Compound & Symmetry & Theory & Polycrystalline transverse sound velocity [km s⁻¹] & Elastic Debye temperature θD [K] \\
\hline
HfZr4Al & Amm2, No. 38 & PET-OMAD-S (machine-learned potential) & 2.518 & 302.5 \\
Hg4Zn3Cd3S6Te4 & Cm, No. 8 & Stillinger-Weber (force field) & 1.947 & 218.0 \\
Y3LuW4N12 & C2, No. 5 & SevenNet-l3i5 (machine-learned potential) & 2.299 & 305.9 \\
Ta2VIr3Rh3Co3 & P-1, No. 2 & SevenNet-l3i5 (machine-learned potential) & 2.480 & 345.0 \\
LuScGe2 & Pm, No. 6 & r²SCAN & 2.862 & 347.5 \\
Sr4Pd6Zn2Al7Ga & I-42m, No. 121 & PET-OMat-S (machine-learned potential) & 1.674 & 205.5 \\
LaLu3Ni4Sn2 & Amm2, No. 38 & PET-OMat-S (machine-learned potential) & 1.974 & 243.6 \\
Cs4Na2Li2TeSe3 & Fmm2, No. 42 & PET-OMat-S+D3(BJ) (machine-learned potential) & 1.546 & 161.3 \\